First-principles data

rev-vdW-DF2//r²SCAN+rVV10 gives the reaction SiH3CH3(g) → SiH2CH3* + H* (dissociative adsorption) at the two atoms of one dimer (bare Si and bare Si) on otherwise H-saturated Si(001)(2×1) (2.36 nm² cell) (remark: not checked against measurements) an E_ads of the unreacted molecule (negative = bound) of -0.45 eV and a reaction energy ΔE, separated reactants → product of -2.22 eV.
ωB97M-V//ωB97X-D3(BJ) gives electron-attachment-induced CO loss from gas-phase Mo(CO)(N2) giving Mo(N2)⁻ (remark: not checked against measurements; a ground state's spin is unsure) a thermochemical threshold at 0 K of 0.30 eV.
r²SCAN+rVV10 gives the etch step (*C)3SiH + HF(g) → (*C)2SiHF + *CH (HF breaking the Si-C back bond) on 4H-SiC(0001) surface with each topmost Si atom terminated by one H atom (0.98 nm² cell) (remark: on the hexagonally stacked one of this polytype's two terraces) a Si-F distance at the transition state (a bond that the reaction forms) of 1.90 Å, a C-H distance at the transition state (a bond that the reaction forms) of 1.40 Å, a fluorine–hydrogen separation in the transition state for the bond that breaks of 1.13 Å, a silicon–carbon separation in the transition state for the bond that breaks of 2.18 Å and a lower bound on the wavenumber of the unstable (imaginary) mode at the TS of 827 1/cm.
HSE06 gives Ge on N's site in wurtzite GaN (space group P63mc) (charge 0, spin 1/2, about C1 symmetry, nucleus: Ga with 4 N at 1.92 to 1.95 Å, 5.01 Å from the atom with the most spin) (remark: the isotropic part lacks core polarization) a Fermi contact term for ⁶⁹Ga of 19.2 MHz and a ⁶⁹Ga anisotropic hyperfine parameter b (A∥ = a + 2b) of 3.19 MHz.
rev-vdW-DF2//r²SCAN+rVV10 predicts that the etch step HCl(g) → Cl (on 2 Zr) + H (on 1 O) (HCl splitting its H-Cl bond, starting over Zr and O) on bare m-ZrO2(001) (1.07 nm² cell) (remark: not checked against measurements; the surface is metastable, as it has a lower form) has a ΔE (separated reactants → product) of -1.44 eV.
HSE06 gives Ga_Zn-Zn_Ga in InGaZnO4 (space group P2/m) (Ga and Zn ordered in rows, charge +1, spin 1/2, about C1 symmetry, nucleus: Zn with 4 O at 1.95 to 2.04 Å, 2.04 Å from the atom with the most spin) (remark: the isotropic part lacks core polarization) a smallest-magnitude principal value of the ⁶⁷Zn hyperfine tensor of -13.0 MHz, a principal component of A(⁶⁷Zn) with the second-largest absolute value of -13.8 MHz and a zinc-67 hyperfine interaction along the principal axis of strongest coupling of -16.5 MHz.
ωB97M-V//ωB97X-D3(BJ) predicts that the dissociation of SOI2 into SI2 and O in the gas phase (remark: not checked against measurements) has a BDE at 0 K of 3.75 eV.
RPBE//rev-vdW-DF2 predicts that the reaction HCl* → Cl* + H* on Rh(111) precovered with 4.0 Cl per nm² (1.01 nm² cell) (remark: an adsorbed state may be short-lived; the saddle is mainly another motion than the bond's breaking; the reactant is unbound in this method, so this means little) has an intrinsic activation energy of the surface step, from the adsorbed reactant of 0.04 eV.
optB88-vdW//rev-vdW-DF2 gives scission of surface-bound CHCHCHCHC into surface-bound CHCHCHC and CH on the Al/Ni termination of NiAl(110) (remark: the same calculation in rev-vdW-DF2 missed its lab check) an intrinsic activation energy of the surface step, from the adsorbed reactant of 1.56 eV.
r²SCAN+rVV10 predicts that Ba-substituted perovskite SrTiO3 (4 Ba on Sr sites per 8 formula units) (one quasi-random cell, (001) film at +1% biaxial strain, space group Ama2) (remark: not checked against measurements; for one orientation of the dopants) has a Ba effective coordination number of 11.9, a maximum Ba displacement from the ideal position of 0.09 Å, an average Ti bond length of 1.951 Å, a d_min of Ti bonds of 1.858 Å, a Ti effective coordination number of 5.5 and a maximum Ti displacement from the ideal position of 0.19 Å.
HISS + one-dimensional multiphonon theory with HSE06 coupling gives Na_Hf in baddeleyite-type HfO2 (net spin 1 μB at charge 0 and 0 μB at charge -1, in a metastable form at charge -1) (remark: one vibration describes it poorly; the host also self-traps holes; from an extrapolated curve; near or past the s-wave limit, so it only shows fast capture; such values missed their lab check badly, and real capture can be far faster) a direct NMP hole capture cross section, 300 K, charge state -1 of 1.3e-12 cm².
RPBE gives Co on the Si site at the Si-terminated CoSi2(111)/Si-terminated 3C-SiC(111) coincidence interface (one antisite atom per 1.10 nm², matched at 9:13 surface cells, rotated by 13.9°, SiC strained by 1.5% and 1.5%) (remark: not checked against measurements; an idealized interface, with no sites tried inside the SiC) an impurity segregation energy at the most favourable site with respect to a substitutional lattice site in bulk CoSi2 (negative = exothermic) of -0.21 eV.
PBE0-D3(BJ)//ωB97X-D3(BJ) predicts that the gas-phase ion-pair formation e⁻ + SiEt(OMe)2 → Si(OMe)2⁺ + C2H5⁻ + e⁻ (remark: not checked against measurements) has a thermochemical threshold at 0 K of 10.43 eV.
HISS gives S_N in beta-Si3N4 (on the N site with 3 Si neighbours at a mean 1.73 Å, net spin 0 μB at charge +1 and 1 μB at charge 0) (remark: one charge is never the lowest (negative U); one vibration describes it poorly; from an extrapolated curve; such barriers missed their lab check, and real ones can be far lower) a classical electron-capture energy barrier from the crossing of the configuration-coordinate curves, initial charge +1 of 0.02 eV, a Marcus activation energy for electron capture by the defect in charge state +1 of 0.04 eV and a hole capture barrier from Marcus theory (initial charge state 0) of 0.53 eV.
PBEsol on rescaled r²SCAN geometries (VASP) gives P vacancy at the (110) antiphase boundary in GaP (space group F-43m) (after sliding sideways from the ideal structure, charge +1) (remark: not checked against measurements; the reference site may not be converged) a segregation energy at the site closest to the fault plane (negative = bound) of -0.661 eV.
r²SCAN+rVV10 gives substitutional La on the Al site at the 180° domain wall lying in the (21-30) plane of wurtzite AlN (an IDB* with a kink every 2½ cells, whose step moves those kinks, charge 0, one defect per 82 Å² of wall) (remark: not checked against measurements; a deeper place may be missing) a domain-wall binding energy of the defect (positive = bound) of 0.081 eV.
ωB97M-V//ωB97X-D3(BJ) predicts that e + ReO(OH) → O + Re(OH)+ + 2e (dissociative ionization, gas phase) (remark: not checked against measurements) has a thermochemical threshold at 0 K of 14.48 eV.
optB88-vdW//r²SCAN+rVV10 predicts that the reaction O-[C6H11]* + Hf(NMe2)4 → O-Hf(NMe2)3* + [C6H11]NMe2 (Hf(NMe2)4 = tetrakis(dimethylamido)hafnium) at a full inhibitor layer of 3-hexyne (bound by hexyne + H* → C6H11*; 2.7 per nm²) on amorphous TiO2 with 4.1 OH per nm² (1.46 nm² cell) (remark: not checked against measurements; one patch of a glass that a learned potential made) has a transition-state level, with the zero of energy at the separated reactants of -0.09 eV, an activation energy from the adsorbed state of 0.85 eV, an energy change of reaction from isolated reactants to adsorbed products of -1.89 eV and an overall energy change of reaction from isolated reactants to isolated products of -1.19 eV.
r²SCAN+rVV10 predicts that one H2 molecule in vitreous Ta2O5 (at one cell's lowest site, centred 2.4 Å from the nearest atom of the undisturbed glass, closest contact H to O 2.21 Å) (remark: not checked against measurements; a learned potential made the glass) has an incorporation energy E_inc (free-gas reference, negative means bound) of 0.04 eV and a ZPE term in the dissolution energy of 0.12 eV.
r2SCAN predicts that an O atom (bonded to 2 In, 1 Ga and 1 Zn; 3.20 Å from the defect) at an O vacancy holding two H (charge 0; as two H on metals; the missing O was bonded to 4 In; nearest metals In at 1.9 Å, In at 2.2 Å, In at 2.4 Å, In at 2.4 Å and Ga at 3.4 Å) in amorphous In-Ga-Zn oxide (In:Ga:Zn = 3:1:2) (remark: such values missed their lab check; a learned potential made the glass) has a ¹⁷O quadrupolar coupling constant C_Q of -2.82 MHz and a quadrupolar asymmetry of 0.76.
r²SCAN ΔSCF on r²SCAN+rVV10 geometries predicts that an O atom (in CH3O3S, which has no bond to the surface; bonded to S; accepting an H bond from O; one of 3 alike) of reacted MeSO3H (split into CH3O3S (with no bond to the surface) and H (on O)) on TiN(111) slab capped by a complete O plane in place of the next N plane, with one O–H bond per three capping O atoms (coverage 1.08 per nm²) (remark: its lab check passed, but had no case like this; an idealized termination; other products may be lower; the hole is probably overscreened in this small cell) has an O 1s core-level binding energy relative to EF (calibrated against one experimental peak) of 531.99 eV.
r²SCAN+rVV10 predicts that an MFM capacitor at 0 V (ferroelectric: Pca21 Hf0.5Zr0.5O2 (001), both electrodes: Cu (001)) (8 cation planes thick, ordered alloy, fcc Cu strained to fit the film, abrupt single-domain model, polarization counted from cubic fluorite) (remark: not checked against measurements) has an out-of-plane zero-field polarization of the structure at the film center, relative to cubic fluorite of 57.8 μC/cm2, an electric flux density at the center of the film of 58.0 μC/cm2, an out-of-plane strain ε33 at the film's midplane (reference: bulk at the same in-plane lattice) of -0.2 % and a bulk ⟨Δz⟩ (mean out-of-plane polar cation–anion offset) of 0.29 Å.
RPBE-D3//r²SCAN+rVV10 predicts that phenol adsorbed on α-quartz SiO2(0001) with 9.7 geminal silanols per nm² (coverage 0.70 per nm², intact) (remark: the same calculation in r2SCAN+rVV10 missed its lab check) has an adsorption energy E_ads (negative = exothermic) of -0.52 eV.
r2SCAN predicts that an O atom (bonded to 3 In; 2.71 Å from the defect) at an O vacancy holding one H (charge -1; as H on metal; the missing O was bonded to 4 In; nearest metals In at 2.1 Å, In at 2.3 Å, In at 2.3 Å, In at 2.6 Å and Ga at 3.1 Å) in a-InGaO (In:Ga = 1:1) (remark: not checked against measurements; a learned potential made the glass; it may ionize in a larger cell; metals trap two of the electrons, and in HSE06 such forms are almost never as stable as charge +1; without the cell's charged background, about 0.2 eV higher per unit of positive charge; with the core hole its sign may differ) has an initial-state ΔBE(O 1s) vs. the O mean in the defect-free film of -0.11 eV and an O 1s binding energy shift without final-state effects, relative to the same atom in the absence of the defect of 0.26 eV.
HSE06 predicts that YAuSn (space group P63mc) (r2SCAN structure) has a vF (Fermi-surface average) of 6.33 ×10⁵ m/s.
ωB97M-V/SMD//B3LYP-D4 gives the second intermediate in the aqueous cleavage of the Si-O bond of Si(OH)3-OH by two HF (3 further explicit waters, etchant at 1 mol/L, its parts already together, associative path; at this point: adduct) a Wiberg bond index of the Si–O bond to the leaving group of 0.41, a charge of the central Si in Knizia's intrinsic atomic orbital scheme of 1.93 e, a q_IAO(leaving O) of -0.72 e and a Wiberg bond order of the new Si–F bond of 0.51.
r²SCAN+rVV10 predicts that the reaction H2O(g) → OH* + H* (dissociative adsorption) at neighbouring atoms of two dimers in one row (bare Ge and bare Ge) on bare Si(001)-2×1 surface (2.36 nm² cell) has a ΔZPE of the transition state relative to the separated reactants of -0.06 eV.
r²SCAN+rVV10 gives the reaction Si-O + HCl → Si-Cl + H-O of one molecule with one Si-O bond in vitreous Si2N2O (at one 1.64 Å bond picked as typical, with the attacked Si bonded to 1 O and 3 N, and the leaving O to 2 Si at an angle of 126° to the bond) (remark: barely checked against measurements; a learned potential made the glass; probably about 0.2 eV too low, to judge by coupled cluster on molecules) a relative TS energy ΔETS (w.r.t. the gas-phase reactant and guest-free glass) of 2.94 eV and a barrier height from the molecule's lowest-energy configuration adjacent to the bond of 3.00 eV.
LAK on r²SCAN geometries gives an O atom (bonded to 4 In at 2.14 to 2.32 Å) in amorphous In2O3 (defect-free, quenched sample 3) (remark: such values missed their lab check; a learned potential made the glass) a ¹⁷O quadrupolar coupling constant C_Q of -1.84 MHz.
RPBE on r²SCAN+rVV10 geometries gives lone iron atom on a free-standing one-layer 1T-HfS2 membrane with two S vacancies, one in each face and as near each other as possible (remark: not checked against measurements; assumes that the spin changes freely) a ΔE‡ for passage through the sheet, relative to the landing site of 1.67 eV.
PBE0-D3(BJ)//ωB97X-D3(BJ) predicts that the gas-phase dissociation BH3(NMe3) → BH3 + NMe3 (remark: not checked against measurements) has a BDE at 0 K of 1.59 eV.
r²SCAN + SOC + Boltzmann transport with a constant mean free path gives L21 Au2ScAl (r2SCAN structure) (remark: not checked against measurements) a transverse Lorentz-force magnetoresistance Δρ/ρ (mean over three axes, B × MFP = 100 T nm) of 0.99 %, a transverse Lorentz-force magnetoresistance Δρ/ρ (mean over three axes, B × MFP = 1000 T nm) of 38 %, a relative resistivity change from orbital motion in a longitudinal magnetic field, averaged over three axes at Bℓ = 100 T nm of 0.46 % and a relative resistivity change from orbital motion in a longitudinal magnetic field, averaged over three axes at Bℓ = 1000 T nm of 9.6 %.